Computed values

- S3 Si1 Sn1 [#14]: r2SCAN+rVV10 average electron effective mass 0.86 mₑ
- K2 S3 Tl2 [#12]: HSE computed band gap 1.0 eV
- N2 Po1 Th2 [#139]: r²SCAN electron effective mass in the ab plane 0.74 mₑ, electron effective mass along c 3.1 mₑ
- Ba2 Ca1 Fe1 O6 [#225]: r2SCAN+U imaginary part of the interband dielectric function at 0.5 eV 5.7, imaginary part of the interband dielectric function at 0.75 eV 2.7, imaginary part of the interband dielectric function at 1 eV 1.2, imaginary part of the interband dielectric function at 1.25 eV 1.1, imaginary part of the interband dielectric function at 1.5 eV 0.19, imaginary part of the interband dielectric function at 2 eV 0.03
- SrNb(PO4)2 [C2/m]: r2SCAN shifted to the HSE06 gap computed onset energy in excess of the band gap Eg 0.11 eV, photon energy at which the direct absorption coefficient reaches 10 μm⁻¹ 3.52 eV, absorption coefficient at 589 nm from direct transitions 0.00 per μm, ideal solar cell efficiency for a 0.5 μm thick absorber with direct absorption only 5.0 %
- InTiF4 [C2/c]: r2SCAN+U spin splitting between the valence band edges 0.78 eV, fully spin-polarised energy range at the bottom of the conduction band 0.52 eV
- Al11 Ru1 Y1 [#12]: r²SCAN imaginary part of the interband dielectric function at 0.5 eV 138, imaginary part of the interband dielectric function at 0.75 eV 95, imaginary part of the interband dielectric function at 1 eV 65, imaginary part of the interband dielectric function at 1.25 eV 51, imaginary part of the interband dielectric function at 1.5 eV 40, imaginary part of the interband dielectric function at 2 eV 29
- Cu1 Rh4 Sc3 [#166]: r²SCAN nearest-neighbour Sc–Rh distance 2.60 angstrom, nearest-neighbour Rh–Cu distance 2.70 angstrom
- Pt2 Sr4 Zn3 [#12]: r²SCAN reflectivity at 450 nm 47 %, reflectivity at 550 nm 59 %, reflectivity at 633 nm 59 %, reflectivity at 650 nm 60 %
- cubic gadolinia: HSE computed band gap 5.2 eV; vs experimental value: band gap = 5.2 eV
- Ge1 Ni1 O1 Po1 [#129]: r2SCAN+rVV10 ΔHf -0.4 eV/atom
- NbFeGe [Pnma]: r²SCAN ΔHf -0.4 eV/atom